First-principles data

Within transition-state theory on rev-vdW-DF2//r²SCAN+rVV10, the reaction HfCpCl3 → Hf(C5H5)Cl2* + Cl* (HfCpCl3 = trichloro(cyclopentadienyl)hafnium) at a full inhibitor layer of acetic acid (bound by AcOH → C2H3O2* + ½ H2; 7.4 per nm²), less one molecule per cell, on clean W(110) (1.48 nm² supercell, gas pressure 10 Pa) (remark: not checked against measurements; its electronic state is in doubt; the inhibitors move aside, over an unknown barrier; with estimated vibrations) is found to have a log10 of the rate constant of the reaction from the adsorbed state in s⁻¹ (250 °C) of -12.8.
Within transition-state theory on optB88-vdW//r²SCAN+rVV10, the reaction Mo(MeCp)(CO)2(NO) → Mo(MeCp)(CO)(NO)* + CO (Mo(MeCp)(CO)2(NO) = dicarbonyl(methylcyclopentadienyl)(nitrosyl)molybdenum) on methyl-terminated amorphous SiO2 with residual OH (2.8 Si-CH3 and 1.4 OH per nm²), a model of SiOCH (1.45 nm² supercell, gas pressure 10 Pa) (remark: r2SCAN+rVV10 missed its lab check on sticking probabilities; from a constrained structure, not a true saddle; one patch of a glass that a learned potential made; the slab may have a lower form; with estimated vibrations) is found to have a log10 of the rate constant of the reaction from the adsorbed state in s⁻¹ (250 °C) of -4.0.
Within transition-state theory on rev-vdW-DF2//r²SCAN+rVV10, the reaction [C6H13S]* + Hf(NMe2)4 → NMe2* + [C6H13S]Hf(NMe2)3 (Hf(NMe2)4 = tetrakis(dimethylamido)hafnium) at a full inhibitor layer of hexanethiol (bound by HexSH → C6H13S* + ½ H2; 5.7 per nm²) on clean Ru(0001) (1.57 nm² supercell, gas pressure 10 Pa) (remark: not checked against measurements; from a constrained structure, not a true saddle; with estimated vibrations) is found to have a log10 of the rate constant of the reaction from the adsorbed state in s⁻¹ (250 °C) of -65.8.
The reaction [C6H5N]H* + Hf(NMe2)4 → [C6H5N]Hf(NMe2)3* + HNMe2 (Hf(NMe2)4 = tetrakis(dimethylamido)hafnium) at a full inhibitor layer of aniline (bound by aniline + OH* → C6H6N* + H2O; 3.9 per nm²), less one molecule per cell, on OH-terminated amorphous Ta2O5 (4.7 OH nm⁻²) (1.27 nm² supercell, gas pressure 10 Pa) was studied in transition-state theory on HSE06-D3(BJ)//r²SCAN+rVV10 (remark: not checked against measurements; from a constrained structure, not a true saddle; one patch of a glass that a learned potential made; the slab has a lower form; the true top may be higher; with estimated vibrations), where its log10 of the rate constant of the reaction from the adsorbed state in s⁻¹ (250 °C) equals 1.1.